First-principles data

r2SCAN+SOC predicts that Cu substituting for Zn in Pt2ZnGa2 (P-3m1) (1 in 6) has a ΔE_sub of 0.66 eV.

r2SCAN gives a Bi-on-Sn substitution (Bi_Sn) (site 2 of 4) in TaSn4S6Se4 (P3m1) (site fraction 1/12) (remark: doubtful: it includes the strain energy of another functional's geometry) a ΔE_sub of 1.33 eV.

r2SCAN+SOC predicts that a Pb-on-Bi substitution (Pb_Bi) in Ti6NbBi (Amm2) (site fraction 1/4) (remark: doubtful: it includes the strain energy of another functional's geometry) has a ΔE_sub of 0.00 eV.

PBEsol predicts that a vanadium-on-Mo substitution (site 1 of 2) in gamma'-MoC (P6_3/mmc) (site fraction 1/16) has a ΔE_sub of 0.27 eV.

HSE06 gives a Zn-on-Ga substitution (Zn_Ga) (site 6 of 6) in Ga6AlP2As5 (Cm) (site fraction 1/12) a ΔE_sub of 1.16 eV.

HSE06 gives As substituting for S in BiGaO2S (P4mm) (1 in 6) (remark: doubtful: it includes the strain energy of another functional's geometry) a ΔE_sub of 2.57 eV.

HSE06 predicts that a Mg-on-Al substitution (Mg_Al) in Al6Ge5 (R-3c) (site fraction 1/24) (remark: doubtful: it includes the strain energy of another functional's geometry) has a ΔE_sub of 0.35 eV.

LDA predicts that Cu substituting for Ga (6-fold site) in Ca2Ga2O5 (Ima2) (1 in 8) (remark: doubtful: it includes the strain energy of another functional's geometry) has a ΔE_sub of 3.96 eV.

PET-OMat-S (machine-learned potential) gives an Au-on-Zn substitution (Au_Zn) in SrIrZn2 (P6_3/mmc) (site fraction 1/16) a ΔE_sub of 0.03 eV.

rMS-RPBEl predicts that P substituting for C in ScZrSnC (P-6m2) (1 in 8) (remark: doubtful: it includes the strain energy of another functional's geometry) has a ΔE_sub of -0.43 eV.

r2SCAN predicts that a Pd-on-Ni substitution (Pd_Ni) in SrNi2Zn3 (P6/mmm) (site fraction 1/12) has a ΔE_sub of -0.91 eV.

HSE06 predicts that a Zn-on-Ga substitution (Zn_Ga) (site 3 of 3) in ordered Ga0.75Al0.25As0.5Sb0.5 (Pm) (site fraction 1/12) (remark: doubtful: it includes the strain energy of another functional's geometry) has a ΔE_sub of 0.71 eV.

r2SCAN+rVV10 predicts that a Ge-on-Ga substitution (Ge_Ga) (4-fold site) in SrFeGa4 (Pmma) (site fraction 1/16) (remark: doubtful: it includes the strain energy of another functional's geometry) has a ΔE_sub of 0.24 eV.

HSE06 predicts that a Pt-on-Ni substitution (Pt_Ni) in Nb4NiInC2 (P-6m2) (site fraction 1/4) has a ΔE_sub of -1.36 eV.

rev-vdW-DF2 gives a Sb-on-Bi substitution (Sb_Bi) in La4Bi2AsN2 (C2/m) (site fraction 1/6) (remark: doubtful: it includes the strain energy of another functional's geometry) a ΔE_sub of -0.17 eV.

PBEsol predicts that Pt substituting for Ni in PdNiGe (P4/nmm) (1 in 8) has a ΔE_sub of 0.16 eV.